## thallium manganese fluoride TlMnF₃ (Pm-3m, #221)
r2SCAN+U results
phonon free energy at 50 K: 32 meV/atom
phonon free energy at 100 K: 26 meV/atom
phonon free energy at 200 K: 4 meV/atom
phonon free energy at 298 K: -29 meV/atom
phonon free energy at 600 K: -172 meV/atom
phonon free energy at 1000 K: -420 meV/atom

## copper ruthenium oxide CuRu₃O₁₂ (R3c, #161)
DFT (r2SCAN) results
phonon free energy at 50 K: 67 meV/atom
phonon free energy at 100 K: 63 meV/atom
phonon free energy at 200 K: 46 meV/atom
phonon free energy at 298 K: 22 meV/atom
phonon free energy at 600 K: -87 meV/atom
phonon free energy at 1000 K: -287 meV/atom

## N₄SiSnZn₂ (I-4, #82)
DFT (r2SCAN) results
phonon free energy at 50 K: 79 meV/atom
phonon free energy at 100 K: 78 meV/atom
phonon free energy at 200 K: 71 meV/atom
phonon free energy at 298 K: 56 meV/atom
phonon free energy at 600 K: -20 meV/atom
phonon free energy at 1000 K: -175 meV/atom

## gallium oxide GaO (Imm2, #44)
DFT (r2SCAN) results
phonon free energy at 50 K: 63 meV/atom
phonon free energy at 100 K: 61 meV/atom
phonon free energy at 200 K: 51 meV/atom
phonon free energy at 298 K: 33 meV/atom
phonon free energy at 600 K: -58 meV/atom
phonon free energy at 1000 K: -235 meV/atom

## MnTiO3 (Cmcm)
r2SCAN+U results
phonon free energy at 50 K: 67 meV/atom
phonon free energy at 100 K: 65 meV/atom
phonon free energy at 200 K: 56 meV/atom
phonon free energy at 298 K: 39 meV/atom
phonon free energy at 600 K: -50 meV/atom
phonon free energy at 1000 K: -222 meV/atom

## Y4RhAl (F-43m)
DFT (r2SCAN) results
phonon free energy at 50 K: 24 meV/atom
phonon free energy at 100 K: 19 meV/atom
phonon free energy at 200 K: -5 meV/atom
phonon free energy at 298 K: -39 meV/atom
phonon free energy at 600 K: -190 meV/atom
phonon free energy at 1000 K: -449 meV/atom

## Ag2Bi2Al2S3Cl8 (P-62c)
r2SCAN+rVV10 results
phonon free energy at 50 K: 32 meV/atom
phonon free energy at 100 K: 26 meV/atom
phonon free energy at 200 K: 2 meV/atom
phonon free energy at 298 K: -33 meV/atom
phonon free energy at 600 K: -181 meV/atom
phonon free energy at 1000 K: -435 meV/atom

## silver manganese indium sulfide Ag₂MnInS₄ (I-4, #82)
DFT (r2SCAN) results
phonon free energy at 50 K: 31 meV/atom
phonon free energy at 100 K: 25 meV/atom
phonon free energy at 200 K: 2 meV/atom
phonon free energy at 298 K: -31 meV/atom
phonon free energy at 600 K: -175 meV/atom
phonon free energy at 1000 K: -426 meV/atom

## gadolinium titanium oxide Gd₂Ti₂O₇ (Fd-3m, #227)
DFT (r2SCAN) results
phonon free energy at 50 K: 61 meV/atom
phonon free energy at 100 K: 59 meV/atom
phonon free energy at 200 K: 47 meV/atom
phonon free energy at 298 K: 28 meV/atom
phonon free energy at 600 K: -68 meV/atom
phonon free energy at 1000 K: -251 meV/atom

## Rh2O3(II)-type Al₂O₃
DFT (r2SCAN) results
phonon free energy at 50 K: 92 meV/atom
phonon free energy at 100 K: 92 meV/atom
phonon free energy at 200 K: 89 meV/atom
phonon free energy at 298 K: 81 meV/atom
phonon free energy at 600 K: 25 meV/atom
phonon free energy at 1000 K: -100 meV/atom

## TbVO3 (Pnma)
r2SCAN+U results
phonon free energy at 50 K: 65 meV/atom
phonon free energy at 100 K: 64 meV/atom
phonon free energy at 200 K: 55 meV/atom
phonon free energy at 298 K: 39 meV/atom
phonon free energy at 600 K: -46 meV/atom
phonon free energy at 1000 K: -214 meV/atom

## AgRuF6 (P-31c)
DFT (r2SCAN) results
phonon free energy at 50 K: 50 meV/atom
phonon free energy at 100 K: 45 meV/atom
phonon free energy at 200 K: 27 meV/atom
phonon free energy at 298 K: 1 meV/atom
phonon free energy at 600 K: -119 meV/atom
phonon free energy at 1000 K: -335 meV/atom

## BaCdO₇P₂ (P-1, #2)
DFT (r2SCAN) results
phonon free energy at 50 K: 84 meV/atom
phonon free energy at 100 K: 82 meV/atom
phonon free energy at 200 K: 71 meV/atom
phonon free energy at 298 K: 54 meV/atom
phonon free energy at 600 K: -32 meV/atom
phonon free energy at 1000 K: -198 meV/atom

## CuMoO4-III (P-1)
DFT (r2SCAN) results
phonon free energy at 50 K: 71 meV/atom
phonon free energy at 100 K: 70 meV/atom
phonon free energy at 200 K: 61 meV/atom
phonon free energy at 298 K: 45 meV/atom
phonon free energy at 600 K: -38 meV/atom
phonon free energy at 1000 K: -203 meV/atom

## copper cobalt aluminum oxide CuCoAlO₄ (P4₁22, #91)
r2SCAN+U results
phonon free energy at 50 K: 75 meV/atom
phonon free energy at 100 K: 74 meV/atom
phonon free energy at 200 K: 69 meV/atom
phonon free energy at 298 K: 57 meV/atom
phonon free energy at 600 K: -15 meV/atom
phonon free energy at 1000 K: -164 meV/atom

## RhSSb (P2₁3, #198)
DFT (r2SCAN) results
phonon free energy at 50 K: 39 meV/atom
phonon free energy at 100 K: 37 meV/atom
phonon free energy at 200 K: 23 meV/atom
phonon free energy at 298 K: 0.0 meV/atom
phonon free energy at 600 K: -115 meV/atom
phonon free energy at 1000 K: -326 meV/atom